First-principles data

When Li4Pa3PuS8 in R-3m is calculated with DFT-r2SCAN, the magnetic moment per atom is 0.0 μ_B/atom.

When Na8O18Si6Sn in R-3m is calculated with DFT-r2SCAN, the B/G is 1.95, the longitudinal sound velocity is 7.77 km s⁻¹, the shear wave velocity is 4.29 km s⁻¹, the average sound velocity is 4.78 km s⁻¹, the Debye temperature θD is 621 K and the κph,min is 1.7 W/(m·K).

We ran DFT-r2SCAN on AlLiOY2 in P4/mmm and found that its perceptual lightness L* is 72, its CIELAB a* is 1, its color parameter b* is 5 and its C*ab is 5.

When CaFSe2Sn in P4/nmm is calculated with r2SCAN+rVV10, the Drude plasma frequency is 4.14 eV, the vF,rms is 10.9 ×10⁵ m/s, the electrical resistivity times electron MFP is 31.5 ×10⁻¹⁶ Ω m², the minimum plasma frequency is 0.13 eV, the highest plasma frequency ωp in any direction is 5.07 eV and the resistivity scaling figure of merit ρλ for the best axis is 21.0 ×10⁻¹⁶ Ω m².